Computed values

- Y4CuCo3O12 (P-1): r2SCAN+U atomic volume 10.5 Å³ per atom
- Nb2InC MAX phase: DFT (LDA) atomic volume 15.2 Å³ per atom
- BaZnOTe (P3m1): DFT-HSE06 atomic volume 25.8 Å³ per atom
- Li2MgS2 (P63mc): r2SCANh atomic volume 18.7 Å³ per atom